Q: What does PBE0-D3(BJ)//ωB97X-D3(BJ) give for gaseous SiClBrI2 (name: bromochlorodiiodosilane)?
A: The vertical ionization potential is 9.38 eV.

Task: estimate the B2GP-PLYP-D3(BJ)//ωB97X-D3(BJ) result for gaseous SnCl4(PH3) (name: tetrachloro(phosphine)tin) (remark: not checked against measurements).
Answer: vertical ionization potential 10.48 eV, electron affinity (vertical) 1.29 eV, EA_ad 2.41 eV and vertical detachment energy (VDE) of the anion 3.47 eV

Q: What does CCSD(T)//ωB97X-D3(BJ) give for gaseous LaFCl2 (name: dichlorofluorolanthanum)?
A: The vertical ionization potential is 11.25 eV.

Q: What does PBE0-D3(BJ)//ωB97X-D3(BJ) give for gaseous BH2(OH2) (name: aquadihydridoboron) (remark: not checked against measurements; the neutral has a lower form)?
A: The vertical ionization potential is 6.81 eV, the adiabatic ionization potential is 5.73 eV and the adiabatic electron affinity (AEA) with the anion as a loose complex of fragments is 3.30 eV.

Q: What does PBE0-D3(BJ)//ωB97X-D3(BJ) give for gaseous CoCp(CO)2 (name: dicarbonyl(cyclopentadienyl)cobalt) (remark: the double hybrid and the other functionals disagree)?
A: The vertical ionization potential is 7.41 eV and the adiabatic ionization potential is 7.01 eV.

Q: What does r²SCAN-D4//ωB97X-D3(BJ) give for gaseous AlH2(OH2) (name: aquadihydridoaluminium) (remark: not checked against measurements)?
A: The vertical ionization potential is 6.87 eV, the adiabatic ionization potential is 5.75 eV, the adiabatic electron affinity (AEA) with the anion as a loose complex of fragments is 0.77 eV and the VDE (fragmented anion, loosely held together) is 1.73 eV.

Task: estimate the PBE0-D3(BJ)//ωB97X-D3(BJ) result for gaseous N2F4 (name: tetrafluorohydrazine).
Answer: vertical ionization potential 12.50 eV and adiabatic ionization potential 11.12 eV

Task: estimate the ωB97M-V//ωB97X-D3(BJ) result for gaseous Ga(NEtMe)2 (name: bis(ethylmethylamido)gallium) (remark: not checked against measurements).
Answer: vertical ionization potential 7.09 eV, adiabatic ionization potential 5.80 eV, electron affinity (vertical) 1.03 eV, EA_ad 1.71 eV and vertical detachment energy (VDE) of the anion 2.05 eV

Task: estimate the CCSD(T)//ωB97X-D3(BJ) result for gaseous InBr2I (name: dibromoiodoindium) (remark: not checked against measurements).
Answer: vertical ionization potential 10.03 eV, adiabatic ionization potential 9.76 eV and EA_ad 2.42 eV

Task: estimate the B2GP-PLYP-D3(BJ)//ωB97X-D3(BJ) result for gaseous Ru(dmbd) (name: (2,3-dimethylbutadiene)ruthenium) (remark: not checked against measurements).
Answer: vertical ionization potential 6.26 eV, adiabatic ionization potential 6.15 eV, electron affinity (vertical) 0.31 eV, EA_ad 0.35 eV and vertical detachment energy (VDE) of the anion 0.33 eV

Task: estimate the PBE0-D3(BJ)//ωB97X-D3(BJ) result for gaseous WCl5(NH2) (name: amidopentachlorotungsten) (remark: not checked against measurements).
Answer: vertical ionization potential 10.06 eV, adiabatic ionization potential 9.30 eV, electron affinity (vertical) 3.45 eV, EA_ad 3.70 eV and vertical detachment energy (VDE) of the anion 3.88 eV

Task: estimate the r²SCAN-D4//ωB97X-D3(BJ) result for gaseous ZrCl4(AsH3) (name: (arsine)tetrachlorozirconium) (remark: not checked against measurements).
Answer: vertical ionization potential 9.89 eV, adiabatic ionization potential 9.36 eV, electron affinity (vertical) 0.97 eV, EA_ad 1.46 eV and vertical detachment energy (VDE) of the anion 1.82 eV

Q: What does PBE0-D3(BJ)//ωB97X-D3(BJ) give for gaseous Ti(NEt2) (name: (diethylamido)titanium) (remark: not checked against measurements; a ground state's spin is unsure; not a one-electron transition, so may not be a spectrum's first strong band)?
A: The vertical ionization potential is 5.76 eV.

Q: What does B2GP-PLYP-D3(BJ)//ωB97X-D3(BJ) give for gaseous SnH2(NCMe) (name: (acetonitrile)dihydridotin) (remark: not checked against measurements)?
A: The vertical ionization potential is 7.53 eV, the adiabatic ionization potential is 7.02 eV, the adiabatic electron affinity (AEA) with the anion as a loose complex of fragments is 0.96 eV and the VDE (fragmented anion, loosely held together) is 1.55 eV.

Q: What does ωB97M-V//ωB97X-D3(BJ) give for gaseous H3PO4 (name: phosphoric acid)?
A: The vertical ionization potential is 11.47 eV.

Q: What does ωB97M-V//ωB97X-D3(BJ) give for gaseous Ge(OMe)4 (name: tetramethoxygermane) (remark: not checked against measurements)?
A: The vertical ionization potential is 10.39 eV, the adiabatic ionization potential is 9.50 eV, the EA_ad is 0.01 eV and the vertical detachment energy (VDE) of the anion is 2.04 eV.

Task: estimate the PBE0-D3(BJ)//ωB97X-D3(BJ) result for gaseous AgS (name: silver monosulfide) (remark: not checked against measurements).
Answer: vertical ionization potential 8.43 eV, adiabatic ionization potential 8.40 eV, electron affinity (vertical) 1.85 eV, EA_ad 1.86 eV and vertical detachment energy (VDE) of the anion 1.87 eV

Task: estimate the CCSD(T)//ωB97X-D3(BJ) result for gaseous Si2Me6 (name: hexamethyldisilane) (remark: not checked against measurements).
Answer: vertical ionization potential 8.78 eV and adiabatic ionization potential 7.87 eV

Task: estimate the B2GP-PLYP-D3(BJ)//ωB97X-D3(BJ) result for gaseous ZrCl3(dmp) (name: trichloro(3-dimethylaminopropyl)zirconium) (remark: not checked against measurements).
Answer: vertical ionization potential 9.08 eV, adiabatic ionization potential 7.88 eV, electron affinity (vertical) 0.24 eV, EA_ad 0.71 eV and vertical detachment energy (VDE) of the anion 1.09 eV

Task: estimate the B2GP-PLYP-D3(BJ)//ωB97X-D3(BJ) result for gaseous TaCl4(O2CH) (name: tetrachloro(formato)tantalum) (remark: not checked against measurements).
Answer: vertical ionization potential 11.28 eV, adiabatic ionization potential 10.23 eV, electron affinity (vertical) 2.09 eV, EA_ad 2.37 eV and vertical detachment energy (VDE) of the anion 2.64 eV

Q: What does B2GP-PLYP-D3(BJ)//ωB97X-D3(BJ) give for gaseous SiMe(NH2) (name: amido(methyl)silicon) (remark: not checked against measurements)?
A: The vertical ionization potential is 8.26 eV and the adiabatic ionization potential is 7.81 eV.

Task: estimate the B2GP-PLYP-D3(BJ)//ωB97X-D3(BJ) result for gaseous EtCOOH (name: propionic acid).
Answer: vertical ionization potential 10.76 eV and adiabatic ionization potential 10.36 eV

Q: What does ωB97M-V//ωB97X-D3(BJ) give for gaseous WSF3 (name: trifluorosulfidotungsten) (remark: not checked against measurements)?
A: The vertical ionization potential is 9.01 eV, the adiabatic ionization potential is 8.10 eV, the EA_ad is 2.38 eV and the vertical detachment energy (VDE) of the anion is 3.19 eV.

Task: estimate the PBE0-D3(BJ)//ωB97X-D3(BJ) result for gaseous GeCl2(PMe3) (name: dichloro(trimethylphosphine)germanium) (remark: not checked against measurements).
Answer: vertical ionization potential 8.21 eV, adiabatic ionization potential 7.63 eV, EA_ad 0.59 eV and vertical detachment energy (VDE) of the anion 2.19 eV